Simulation summary

Task: estimate the TM result for A15 Nb3Ir.
Answer: DOS within ~0.4 eV of EF 0.752 states/eV per atom

Q: What does r2SCAN give for neutral Ge_Fe (site 1 of 3) in Fe12CoGe3 (space group Pm-3m) (supercell size: 32 atoms)?
A: The DOS within ~0.4 eV of EF is 0.699 states/eV per atom, the spin polarization near EF is -45.26 %, the net μ_spin per cell is 57.45 Bohr magnetons and the largest single-site spin moment (m_max) is 2.817 Bohr magnetons.

Q: What does LDA give for a freestanding sheet of Zr2VTe6?
A: The DOS within ~0.4 eV of EF is 0.628 states/eV per atom, the spin polarization near EF is 21.75 % and the largest single-site spin moment (m_max) is 0.788 Bohr magnetons.

Q: What does r2SCAN give for W substituting for Zr (14-fold site) in Zr5Si3 (space group Fmmm) (1 in 20)?
A: The DOS within ~0.4 eV of EF is 0.848 states/eV per atom.

Task: estimate the r2SCAN result for neutral V_Sn (site 2 of 2) in Y8Sn5Bi (space group I-4) (supercell size: 28 atoms).
Answer: DOS within ~0.4 eV of EF 0.780 states/eV per atom

Q: What does PBEsol give for neutral H_i in Zn3GaO4 (space group I-42m) (supercell size: 32 atoms)?
A: The DOS within ~0.4 eV of EF is 0.094 states/eV per atom.

Q: What does HSE06 give for Y2PtNiC (space group P4/mmm)?
A: The DOS within ~0.4 eV of EF is 0.374 states/eV per atom.

Task: estimate the r2SCAN result for Co_V in A15 V3Pd (space group Pm-3n) (substitution level 1/24).
Answer: DOS within ~0.4 eV of EF 1.241 states/eV per atom

Task: estimate the vdW-DF2 result for Mg2NbIn (space group P4/mmm).
Answer: DOS within ~0.4 eV of EF 0.440 states/eV per atom

Task: estimate the PBEsol result for Si substituting for As in Sc4AsSe3 (space group I4/mmm) (1 in 4).
Answer: DOS within ~0.4 eV of EF 0.467 states/eV per atom

Task: estimate the SCAN+rVV10 result for La_Y in YTaN2 (space group P6_3/mmc) (substitution level 1/8).
Answer: DOS within ~0.4 eV of EF 0.048 states/eV per atom

Task: estimate the HSE06 result for Ge_In in InBi (indium bismuthide) (space group P-6m2) (substitution level 1/18) (remark: doubtful: the cells may differ in a second way, such as a distortion that only some of them made, so their differences needn't come from the stated change).
Answer: DOS within ~0.4 eV of EF 0.445 states/eV per atom